SrInGaO4 (Imma) was studied in N12, where its m_e* equals 0.30 m0.
Within PET-OMAD-S (machine-learned potential), Ni₃CoHf₂Si₄ (Cm) ([001]–[010] shear strain: +2.25%) is found to have an E_strained − E_unstrained of 1.481 meV per atom and a τ of 1.604 GPa.
Within HSE, Pt5AlGe (P4/mmm) (on the lattice of Pt5InGe) is found to have an electronic density of states near the Fermi level (within about 0.2 eV) of 0.342 states/eV per atom, a Hill shear modulus of 69.07 GPa, a Young's modulus E in the Hill approximation of 182.5 GPa, a second-order elastic constant C11 of 238.7 GPa, a second-order elastic constant C12 of 154.9 GPa and a second-order elastic constant C13 of 125.3 GPa.
NbHfSrLiO₆ (F4̄3m) was studied in HSE, where its ρ_calc equals 5.934 g/cm3, its average nearest-neighbor distance equals 2.148 angstrom, its a-axis lattice constant equals 8.026 angstrom and its mean distance between the lithium site and the 12 closest atoms equals 2.838 angstrom.
gold monosulfide (Fm3̄m) was studied in rev-vdW-DF2, where its electronic density of states near the Fermi level (within about 0.2 eV) equals 0.465 states/eV per atom, its Fermi velocity averaged over the Fermi surface equals 9.891 10⁵ m/s and its relative total energy (P21/c phase taken as zero) equals 169.9 meV per atom.
Within GGA-PBEsol, strontium tungsten oxide (P2/c) (uniaxially strained by +3% along [001]) is found to have a V/N of 14 A^3/atom.
Within revPBE0, lithium monouranate (Cmmm) (remark: doubtful: it relaxed to a cell whose proportions differ from the given one's by over 8%) is found to have a min. optical phonon freq. at Γ (imag. as negative) of -145.5 cm-1.
Within GGA-PBEsol, YCa₃NP₂ (Immm) is found to have a hole effective mass m_h* harmonically averaged over directions of 0.253 m0.
aluminium trichloride (P2₁/c) (P = 8 GPa) was studied in TM, where its hole effective mass m_h* harmonically averaged over directions equals 1.290 m0.
Within r²SCAN, V₂Si (I4/mcm) (at the lattice parameters of Ta₂Si) is found to have an average nearest-neighbor distance of 2.594 angstrom and a mean distance between the vanadium site and the 15 closest atoms of 3.018 angstrom.
Ta₃Cd₂O₈ (C2/m) (at the lattice parameters of Mg₂Ta₃O₈) was studied in HSE, where its electronic density of states near the Fermi level (within about 0.4 eV) equals 0.177 states/eV per atom.
Lu₂MgSiO₆ (R3̄) was studied in HSE, where its calculated band gap equals 7.0 eV.